First-principles data

Mo4Se7Te in Pm; r2SCAN+rVV10 (remark: doubtful: it includes the strain energy of another functional's geometry); E_f -0.68 eV atom⁻¹
ordered Mo₀.₅W₀.₅Se₃ in #99; DFT-LDA (remark: doubtful: it includes the strain energy of another functional's geometry); E_f 0.22 eV atom⁻¹
Au₂S₄Sr in #88; DFT-LDA; E_f -0.79 eV atom⁻¹
NaBiO2 in R-3m; MACE-MPA-0 (machine-learned potential); E_f -1.46 eV atom⁻¹
In₃N₇Sc₄ in #166, R3̄m-ordered, unlike-pair fraction 14%; DFT (PBEsol) (remark: doubtful: it includes the strain energy of another functional's geometry); E_f -1.12 eV atom⁻¹
HfTaSi2 in Pmmm; LAK; E_f -0.23 eV atom⁻¹
CaO₄Zn₃ in #156; DFT (PBEsol); E_f -1.78 eV atom⁻¹
Mo3SnSe8 in P-6m2; rev-vdW-DF2; E_f -0.47 eV atom⁻¹
STa in #194; SCAN; E_f -0.71 eV atom⁻¹
AlCoTm in #38; DFT (PBE); E_f -0.41 eV atom⁻¹
ordered Si₀.₅Ge₀.₅ in #194; DFT (PBE); E_f 0.35 eV atom⁻¹
ordered Mg₀.₅Zn₀.₅Se in #160; WC (remark: doubtful: it includes the strain energy of another functional's geometry); E_f -0.93 eV atom⁻¹
ordered InP₀.₅As₀.₅ in #115; PW91; E_f -0.25 eV atom⁻¹
InAl5Sb6 in P31m; DFT (PBE); E_f -0.15 eV atom⁻¹
Al₆Ni in #139; DFT (PBEsol); E_f -0.19 eV atom⁻¹
CuO₆Zn₅ in #8; MACE-MPA-0 (machine-learned potential); E_f -1.38 eV atom⁻¹
ordered InAl₀.₅Ga₀.₅O₃ in #146; SCAN (remark: doubtful: it includes the strain energy of another functional's geometry); E_f -2.22 eV atom⁻¹
BaMnSbBi in I4/mmm; DFT (PBE); E_f -0.52 eV atom⁻¹
CoFeGa₂ in #123; DFT (PBEsol); E_f -0.25 eV atom⁻¹
O₃SnZn in #29; DFT (PBEsol); E_f -1.60 eV atom⁻¹
FeRu in #123; MACE-MPA-0 (machine-learned potential); E_f 0.16 eV atom⁻¹
Fe₁₃Ge₃ in #221; SevenNet-0 (machine-learned potential); E_f -0.13 eV atom⁻¹
ordered PtGe₀.₁₂₅Si₀.₈₇₅ in #6; SevenNet-0 (machine-learned potential); E_f -0.66 eV atom⁻¹
Lu2GaAlO6 in R3; DFT (PBEsol); E_f -3.00 eV atom⁻¹